Within HSE06 ΔSCF, a Si atom (bonded to 4 O at 1.62 to 1.65 Å; 3.9 Å from the defect's centre; 2.3 Å into the amorphous SiO2 from the interface) at interstitial H (charge +1; 5.4 Å into the amorphous SiO2 from the interface) in a stack of atomistic model 2 of SiO2 on the (001) surface of silicon (remark: atoms' shifts narrowly missed their lab check; one small model of the interface; the frozen core made Si's shifts 12% too large in test molecules) is found to have a Si 2p binding energy shift with respect to the same atom without the defect of 0.63 eV.
A Si atom (bonded to 1 H at 1.49 Å and 3 Si at 2.28 to 2.33 Å; bonded to the added H; 1.0 Å into the Si0.75Ge0.25 from the interface) at interstitial H (charge -1; at the interface) in a stack of SiO2 on Si0.75Ge0.25(110) pseudomorphic to Si was studied in HSE06 ΔSCF (remark: atoms' shifts narrowly missed their lab check; one small model of the interface; the frozen core made Si's shifts 12% too large in test molecules), where its Si 2p core-level shift (CLS) from the mean binding energy inside the Si0.75Ge0.25 in the absence of the defect equals -0.83 eV.
A zirconium substitutional on silicon in 4H-SiC (space group No. 186) (4H polytype, charge 0, on the Si site with 4 C at 1.88 to 1.89 Å, atom: Si with 4 C at 1.88 to 1.93 Å, 4.9 Å from the defect) was studied in PBEsol ΔSCF on r2SCAN geometries (remark: such values missed their lab check; the frozen core may make Si's shifts 10 to 20% too large), where its Si 2p core-level shift relative to the same site in the perfect crystal equals 0.14 eV and its Si 2p XPS chemical shift vs. the mean of all silicon sites in the defect-free crystal equals 0.12 eV.
Sc on Si's site in diamond cubic Si (space group Fd-3m) (charge +1, atom: Si with 3 Si at 2.32 to 2.46 Å and 1 Sc at 2.57 Å, 2.5 Å from the defect) was studied in PBEsol ΔSCF on r2SCAN geometries (remark: such values missed their lab check; one k-point can split like atoms by about 0.3 eV; the frozen core may make Si's shifts 10 to 20% too large), where its Si 2p binding energy shift with respect to the pristine bulk equals -0.36 eV.